Within r²SCAN+rVV10, dichlorobis(cyclopentadienyl)hafnium adsorbed on a full inhibitor layer of bis(dimethylamino)dimethylsilane (bound by SiMe2(NMe2)2 + H* → SiC4H12N* + C2H7N; 2.1 per nm²) on a-SiO$_2$ with an OH site density of 4.1 sites/nm² (1.45 nm² supercell) (remark: one patch of a glass that a learned potential made; the slab has a lower form) is found to have a nearest-neighbour distance from the molecule's H to surface O of 2.32 Å, a vertical position of the precursor's Hf atom relative to the topmost non-hydrogen atom of the unperturbed layer, positive above of 1.4 Å and a net charge of the adsorbed molecule by Bader charge analysis of 0.00 e.